r²SCAN with semicore states predicts that a Ga atom (bonded to 5 O at 1.92 to 1.98 Å) in InGaZnO4 quenched into the amorphous state at 270 K ps⁻¹ (no defects, quench #7) (remark: such values missed their lab check; a learned potential made the glass) has a ⁷¹Ga quadrupolar coupling constant C_Q of 14.5 MHz.